{"formula": "the reaction TiCpCl* → TiCl* + (Cp)* on Al-terminated γ-TiAl(110)", "xc": "rev-vdW-DF2", "remark": "the saddle has no imaginary mode on a rigid slab", "length of the breaking Ti-C bond in the transition state [Å]": 3.93, "net Bader charge of the adsorbate at the transition state [e]": -0.49, "ZPE correction to the forward barrier [eV]": -0.04}
{"formula": "freestanding HfO2 membrane with (100) faces and 6 cation layers, derived from the centrosymmetric Pbcn polymorph", "case": "indexing cell 4.9 Å × 5.7 Å × 5.2 Å, HF uptake of 1 per 30 Å² per side", "xc": "LDA on r2SCAN+rVV10 geometries", "remark": "not checked against measurements; sensitive to the arrangement of H", "vacuum-level difference ΔE_vac between the two sides (absolute value) [eV]": 0.01}
{"formula": "unsupported 4-cation-layer slab model of the rutile (P42/mnm) SnO2 (110) surface", "case": "adsorbate-free", "xc": "r2SCAN on r2SCAN+rVV10 geometries", "remark": "not checked against measurements", "surface formation energy (mean of both faces) [J m⁻²]": 1.3, "E − E_bulk(rutile, P42/mnm) [meV per cation]": 437.2, "vacuum-level difference ΔE_vac between the two sides (absolute value) [eV]": 0.00}
{"formula": "Mo(110) (clean surface)", "case": "N atom (bonded to 2 H and N, and to Mo of the surface; one of 2 alike) of intact adsorbed N2H4, θ = 0.89 nm⁻²", "xc": "RPBE ΔSCF on r2SCAN+rVV10 geometries", "remark": "not checked against measurements", "E_B(N 1s) + Φ(adsorbate-free surface) − E_B(N 1s, N bonded to 2 H and N in N2H4 gas) [eV]": -0.40}